DFT results

## Ca$_4$TiO$_5$ (#166)
r2SCAN+U results
density: 3.66 g/cm³
energy above competing phases: 62 meV/atom

## Zr$_2$Mn$_5$Sn$_3$ (#99)
r2SCAN results
density: 7.10 g/cm³
energy above competing phases: 14 meV/atom
cohesive energy: 4.00 eV/atom
states at Fermi level: 0.42 per eV per atom

## LaScHfO$_5$ (#9)
r2SCAN results
density: 6.70 g/cm³
energy above competing phases: 249 meV/atom
cohesive energy: 7.17 eV/atom

## ScIn$_5$S$_4$ (#11)
r2SCAN+rVV10 results
density: 4.79 g/cm³
energy above competing phases: 54 meV/atom
cohesive energy: 3.83 eV/atom
states at Fermi level: 0.13 per eV per atom

## BaNiSi2O6 (I4/mmm)
PBEsol results
density: 4.30 g/cm³
energy above competing phases: 39 meV/atom

## InTaF$_8$ (#2)
r2SCAN+rVV10 results
density: 4.89 g/cm³
energy above competing phases: 18 meV/atom
cohesive energy: 5.02 eV/atom

## ZrGaSi$_2$ (#63)
r2SCAN results
density: 5.26 g/cm³
energy above competing phases: 81 meV/atom
cohesive energy: 4.89 eV/atom
states at Fermi level: 0.32 per eV per atom

## Fr$_2$HgO$_2$ (#166)
r2SCAN results
density: 6.14 g/cm³
energy above competing phases: 49 meV/atom

## LiMgPO4 (Pnma)
r2SCAN results
density: 3.01 g/cm³
energy above competing phases: -19 meV/atom
cohesive energy: 5.35 eV/atom

## Ba2GaO3 (P21)
r2SCAN results
density: 5.61 g/cm³
energy above competing phases: 31 meV/atom
cohesive energy: 5.09 eV/atom

## NaLiCuOF2 (Amm2)
r2SCAN results
density: 3.93 g/cm³
energy above competing phases: 75 meV/atom
cohesive energy: 4.08 eV/atom
states at Fermi level: 0.03 per eV per atom

## LaScC2 (C2/m)
r2SCAN results
density: 4.98 g/cm³
energy above competing phases: 29 meV/atom
cohesive energy: 6.22 eV/atom
states at Fermi level: 0.43 per eV per atom

## Nd$_2$PdPb (#62)
r2SCAN results
density: 8.86 g/cm³
energy above competing phases: 53 meV/atom
states at Fermi level: 0.60 per eV per atom

## Cr$_6$Pt (#12)
r2SCAN results
density: 8.09 g/cm³
energy above competing phases: 304 meV/atom
cohesive energy: 3.63 eV/atom
states at Fermi level: 0.51 per eV per atom

## Zr$_2$CO$_6$ (#2)
r2SCAN+rVV10 results
density: 4.32 g/cm³

## Ni2Cr2Se5 (P63/mmc)
r2SCAN+rVV10 results
density: 6.24 g/cm³
energy above competing phases: 26 meV/atom
cohesive energy: 4.02 eV/atom
states at Fermi level: 0.08 per eV per atom

## Nb$_2$Cr$_4$C$_3$ (#51)
r2SCAN results
density: 6.73 g/cm³
energy above competing phases: 69 meV/atom
cohesive energy: 5.74 eV/atom
states at Fermi level: 0.18 per eV per atom

## LiMnRh$_4$Al$_6$ (#164)
r2SCAN results
density: 6.56 g/cm³
energy above competing phases: 20 meV/atom
cohesive energy: 4.88 eV/atom
states at Fermi level: 0.29 per eV per atom

## MoAuAsS (#156)
r2SCAN+rVV10 results
density: 9.07 g/cm³
cohesive energy: 4.43 eV/atom

## BaFe$_8$In$_4$V$_2$O$_{24}$ (#164)
r2SCAN+U results
density: 5.22 g/cm³
energy above competing phases: 48 meV/atom

## Mo$_3$Fe$_4$Si$_4$ (#71)
r2SCAN results
density: 7.19 g/cm³
cohesive energy: 5.08 eV/atom
states at Fermi level: 0.455 per eV per atom

## Hf6MnSb2 (P-62m)
r2SCAN results
density: 12.10 g/cm³
cohesive energy: 5.60 eV/atom
states at Fermi level: 0.413 per eV per atom

## K$_8$MnGa$_7$O$_{16}$(OH)$_4$ (#1)
r2SCAN results
density: 3.41 g/cm³
energy above competing phases: 31 meV/atom
cohesive energy: 4.19 eV/atom

## MnCoBe$_4$ (#186)
r2SCAN results
density: 4.74 g/cm³
cohesive energy: 4.16 eV/atom
states at Fermi level: 0.219 per eV per atom

## Ni$_2$SnO$_5$ (#15)
r2SCAN+U+rVV10 results
density: 6.30 g/cm³
energy above competing phases: 154 meV/atom
states at Fermi level: 0.28 per eV per atom

## CaRu2O5 (Pnma), no spin
r2SCAN results
density: 6.25 g/cm³
cohesive energy: 5.28 eV/atom
states at Fermi level: 0.795 per eV per atom

## SrZnS$_2$ (#127)
r2SCAN results
density: 3.72 g/cm³
energy above competing phases: 250 meV/atom
cohesive energy: 3.77 eV/atom

## Ge2Te3 (C2/c)
rev-vdW-DF2 results
density: 5.56 g/cm³
energy above competing phases: 95 meV/atom

## Li$_2$LaCu$_3$Ru$_2$O$_{12}$ (#201)
r2SCAN+U results
density: 6.00 g/cm³
energy above competing phases: 16 meV/atom
states at Fermi level: 0.14 per eV per atom

## VRuAs (#216)
r2SCAN results
density: 7.93 g/cm³
energy above competing phases: -1 meV/atom
cohesive energy: 5.08 eV/atom

## CuBe$_2$ (#164)
r2SCAN results
density: 4.95 g/cm³
energy above competing phases: 104 meV/atom
cohesive energy: 3.88 eV/atom
states at Fermi level: 0.18 per eV per atom

## MnFe$_5$ (#191)
r2SCAN results
density: 6.74 g/cm³
energy above competing phases: 313 meV/atom
cohesive energy: 4.11 eV/atom
states at Fermi level: 1.03 per eV per atom